vacancy-compensated Ba-doped Pca2₁ Hf0.5Zr0.5O2, Ba on 3.12% of cation sites and vacancies on 1.56% of O sites ((111) film at +3% biaxial strain, one quasi-random Zr16Hf15BaO63 cell, uniform polarization reversal with the polar and spacer layers swapping roles) was studied in r2SCAN+rVV10 (remark: this method missed its lab check; real films switch at far lower fields), where its intrinsic coercive field for forward switching, from the steepest slope of the energy path equals 9.8 MV/cm and its intrinsic coercive field from the maximum slope of the switching path, backward equals 9.6 MV/cm.
Within DFT (PBEsol), wurtzite-type AlN with magnesium substituted on 8.33% and hafnium on 8.33% of the cation sites ((0001) film at -2% biaxial strain, one quasi-random Al40Mg4Hf4N48 cell, uniform polarization reversal through the layered hexagonal structure) (remark: the same calculation in r2SCAN+rVV10 missed its lab check; real films switch at far lower fields) is found to have an intrinsic coercive field for forward switching, from the steepest slope of the energy path of 35.7 MV/cm and an intrinsic coercive field from the maximum slope of the switching path, backward of 34.9 MV/cm.
Within DFT-LDA, polar orthorhombic (Pca21) Hf0.5Zr0.5O2 with S on 1.56% of the anion sites (stress-free, one quasi-random Hf16Zr16O63S cell, uniform polarization reversal with oxygen crossing the cation planes, through Pbcm) (remark: the same calculation in r2SCAN+rVV10 missed its lab check; real films switch at far lower fields) is found to have an intrinsic coercive field for forward switching, from the steepest slope of the energy path of 15.1 MV/cm and an intrinsic coercive field from the maximum slope of the switching path, backward of 14.9 MV/cm.
wurtzite-type AlN with strontium substituted on 8.33% and hafnium on 8.33% of the cation sites (stress-free, one quasi-random Al40Sr4Hf4N48 cell, uniform polarization reversal through the layered hexagonal structure) was studied in DFT (PBEsol) (remark: the same calculation in r2SCAN+rVV10 missed its lab check; real films switch at far lower fields), where its intrinsic coercive field for forward switching, from the steepest slope of the energy path equals 30.2 MV/cm and its intrinsic coercive field from the maximum slope of the switching path, backward equals 23.7 MV/cm.
polar orthorhombic (Pca21) ZrO2 with Al on 6.25% of the cation sites and Ta on 6.25% of the cation sites ((001) film at -2% biaxial strain, one quasi-random Zr28Al2Ta2O64 cell, uniform polarization reversal with the polar and spacer layers swapping roles) was studied in r2SCAN meta-GGA (remark: the same calculation in r2SCAN+rVV10 missed its lab check; real films switch at far lower fields), where its intrinsic coercive field for forward switching, from the steepest slope of the energy path equals 9.5 MV/cm and its intrinsic coercive field from the maximum slope of the switching path, backward equals 8.9 MV/cm.
Within DFT-LDA, polar orthorhombic (Pca21) ZrO2 with Ba on 6.25% of the cation sites and compensating vacancies on 3.12% of the O sites ((111) film at +2% biaxial strain, one quasi-random Zr30Ba2O62 cell, uniform polarization reversal with oxygen crossing the cation planes, through Pbcm) (remark: the same calculation in r2SCAN+rVV10 missed its lab check; the polar phase is strongly distorted; real films switch at far lower fields) is found to have an intrinsic coercive field for forward switching, from the steepest slope of the energy path of 15.2 MV/cm and an intrinsic coercive field from the maximum slope of the switching path, backward of 14.4 MV/cm.
vacancy-compensated Er-doped Pca2₁ Hf0.5Zr0.5O2, Er on 6.25% of cation sites and vacancies on 1.56% of O sites ((001) film at 0% biaxial strain, one quasi-random Hf15Zr15Er2O63 cell, uniform polarization reversal through the tetragonal structure) was studied in r2SCAN meta-GGA (remark: the same calculation in r2SCAN+rVV10 missed its lab check; real films switch at far lower fields), where its intrinsic coercive field for forward switching, from the steepest slope of the energy path equals 10.5 MV/cm and its intrinsic coercive field from the maximum slope of the switching path, backward equals 9.1 MV/cm.
Within r2SCAN+rVV10, wurtzite-type Zn0.67Mg0.33O containing 2.08 at.% substitutional sulfur on an anion basis (stress-free, one quasi-random Zn32Mg16O47S cell, uniform polarization reversal through the layered hexagonal structure) (remark: this method missed its lab check; real films switch at far lower fields) is found to have an intrinsic coercive field for forward switching, from the steepest slope of the energy path of 12.4 MV/cm and an intrinsic coercive field from the maximum slope of the switching path, backward of 11.4 MV/cm.
vacancy-compensated Zn-doped Pca2₁ Hf0.5Zr0.5O2, Zn on 3.12% of cation sites and vacancies on 1.56% of O sites ((111) film at +2% biaxial strain, one quasi-random Zr16Hf15ZnO63 cell, uniform polarization reversal with oxygen crossing the cation planes, through Pbcm) was studied in r2SCAN+rVV10 (remark: this method missed its lab check; real films switch at far lower fields), where its intrinsic coercive field for forward switching, from the steepest slope of the energy path equals 16.3 MV/cm and its intrinsic coercive field from the maximum slope of the switching path, backward equals 15.5 MV/cm.
wurtzite GaN with Mg on 16.7% of the cation sites and Ti on 16.7% of the cation sites ((0001) film at -2% biaxial strain, one quasi-random Ga32Mg8Ti8N48 cell, uniform polarization reversal through the layered hexagonal structure) was studied in DFT-LDA (remark: the same calculation in r2SCAN+rVV10 missed its lab check; real films switch at far lower fields), where its intrinsic coercive field for forward switching, from the steepest slope of the energy path equals 37.9 MV/cm and its intrinsic coercive field from the maximum slope of the switching path, backward equals 37.1 MV/cm.
Within DFT (PBEsol), La,W-codoped polar orthorhombic ZrO2 (Pca2₁) with 6.25% La and 3.12% W on the cation sites (stress-free, one quasi-random Zr29La2WO64 cell, uniform polarization reversal through the tetragonal structure) (remark: the same calculation in r2SCAN+rVV10 missed its lab check; real films switch at far lower fields) is found to have an intrinsic coercive field for forward switching, from the steepest slope of the energy path of 6.4 MV/cm and an intrinsic coercive field from the maximum slope of the switching path, backward of 8.0 MV/cm.
Within DFT-LDA, wurtzite-type Al0.75Sc0.25N with zinc substituted on 8.33% and zirconium on 8.33% of the cation sites (stress-free, one quasi-random Al28Sc12Zr4Zn4N48 cell, uniform polarization reversal through the layered hexagonal structure) (remark: the same calculation in r2SCAN+rVV10 missed its lab check; real films switch at far lower fields) is found to have an intrinsic coercive field for forward switching, from the steepest slope of the energy path of 7.4 MV/cm and an intrinsic coercive field from the maximum slope of the switching path, backward of 7.1 MV/cm.